First-principles data

- monoclinic As3Ga3InSb in #8, (010) facet, 6.3 Å thick film: DFT (PBEsol) ionization energy 4.93 eV
- α-GeTe, (11-20) facet, 8.3 Å thick film: DFT (PBE) ionization energy 4.49 eV
- t-O2Zr, (100) facet, 10.7 Å thick film: SCAN ionization energy 5.88 eV
- BiSbTe3, atomically thin sheet: DFT (PBEsol) ionization energy 5.15 eV